| compound | case | method | remark | result |
|---|---|---|---|---|
| clean (110)-oriented RuAl surface | surface Ru atom (bonded to 6 Al and 4 Ru, and to O of the adsorbate; level with the adsorbate-free surface's top heavy atom) beside intact adsorbed EtCOOH, coverage 1.00 per nm² | PBEsol ΔSCF on r²SCAN+rVV10 geometries | its lab check passed, but had no case like this; its calibration, in a metal, may not carry over | E$_{B}$(Ru 3d5/2) (E$_{F}$ = 0, calibrated to one experimental line) 278.70 eV |
| bare Ru(0001) slab | surface Ru atom (bonded to H and 9 Ru, and to Si of the adsorbate; 0.1 Å above the adsorbate-free surface's top heavy atom; one of 6 alike) beside reacted trisilylamine (split into H6NSi3 (on Ru) and 3 × H (on Ru)), coverage 0.99 per nm² | r²SCAN ΔSCF on r²SCAN+rVV10 geometries | its lab check passed, but had no case like this; other products may be lower | E$_{B}$(Ru 3d5/2) (E$_{F}$ = 0, calibrated to one experimental line) 279.65 eV; Ru 3d5/2 core-level shift with respect to the substrate line -0.35 eV; initial-state contribution to the Ru 3d5/2 core-level shift relative to the substrate peak -0.37 eV; final-state relaxation term in BE(Ru 3d5/2) − BE(substrate Ru 3d5/2) 0.02 eV |
| clean Si(100)-p(2×2) surface with asymmetric dimers | Ru atom (bonded to 9 C, and to Si of the surface) of intact adsorbed RuCp2, coverage 0.85 per nm² | r²SCAN ΔSCF on r²SCAN+rVV10 geometries | its lab check passed, but had no case like this; partly dissociated, with a bond stretched by over 18%; its calibration, in a metal, may not carry over; less sure for a transition metal in a compound | Ru 3d5/2 BE (vs. E$_{vac}$ of the adsorbate-free surface, one-point calibration to experiment) 285.81 eV |